Simulation summary

Formula; Space group; Method; Remark; Energy of mixing from Sr2TeBr2 and Ba2TeBr2 in the R-3m structure [meV/atom]
Ba3SrTe2Br4; Pm, monoclinic; LDA (VWN); doubtful: it includes the strain energy of another functional's geometry; 3.237